1. Hf2MnPd9 in P4/mmm, Nb substituting for Hf, 1 in 4: DFT (r2SCAN) a 3.958 Å, c-axis lattice parameter 11.81 Å, mean dopant–neighbour distance over the 12 closest atoms 2.777 Å, relative change in volume per atom -0.546 %
2. YC₃O₆H₃ in R3m, No. 160: hybrid DFT (HSE06) a 10.38 Å, c-axis lattice parameter 3.965 Å